Simulation summary

At the GW (G0W0@r²SCAN) level, tetradymite-type Bi2Te2Se (start: r²SCAN) shows a computed band gap of 0.8 eV. Measurements on it find a band gap of 0.3 eV (n-type).
At the r²SCAN level, PdPt7 [Fm-3m] shows a bulk modulus of 254 GPa.
According to PBEsol, β-ZrSi [Cmcm] has a formation energy of -1.0 eV per atom. When ZrSi (phase not stated) is measured, the formation enthalpy is -35.5 kcal/mol (298 K).
According to r²SCAN+rVV10, NbWS4 [Pm] has a magnetic moment of 0.0 μB per atom.
According to r²SCAN, the (10-14) face of Ti3N2 [R-3c] has a surface energy of 2.5 J/m².
According to r²SCAN, TiTaAlC [P-3m1] has a density of 7.90 g/cm³, an energy above competing phases of 30 meV/atom, a cohesive energy of 6.64 eV/atom and a states at Fermi level of 0.24 per eV per atom.
At the r²SCAN+U level, Cs3Fe2F9 [P63/mmc] (remark: the magnetic order is undecided) shows a magnetic moment of 0.0 μB per atom.
At the r²SCAN level, CaAl2Se2S2 [Cccm] shows a bulk modulus of 41 GPa.
According to G0W0@r²SCAN (with r²SCAN's spin-orbit coupling added), CaBiO2Cl [P21/m] (gap: G0W0, wavelength: 589, thickness: 500) has a computed band gap with spin-orbit coupling of 5.12 eV and a computed excess of the least direct gap over the band gap with spin-orbit coupling of 0.32 eV.
At the r²SCAN level, YTa3N6 [Pnma] shows a density of 9.74 g/cm³, an energy above competing phases of 30 meV/atom and a cohesive energy of 7.08 eV/atom.
According to r²SCAN, In2Se2S [Cc] has a volume of 29 Å³ per atom.
According to r²SCAN, Reuss's bound at 300 K, Zr2InN [P6_3/mmc] has a Reuss bulk modulus at 300 K by r2SCAN of 136.7 GPa.
At the vdW-DF-cx level, PtTe2 [P-3m1] shows a formation energy of -0.4 eV per atom. In the lab, PtTe2 (P-3m1) shows a formation enthalpy of -14 kcal/mol (298 K).
According to r²SCAN+rVV10, ordered Bi2Te2.5Se0.5 [C2/m] has a formation energy of -0.2 eV per atom.
According to r²SCAN+U, Sr14Fe14O39 [P1] has a density of 5.35 g/cm³, an energy above competing phases of 20 meV/atom and a states at Fermi level of 0.07 per eV per atom.
At the r²SCAN+rVV10 level, the (10-10) surface of Ti2CS [P63/mmc] shows a work function of 4.0 eV.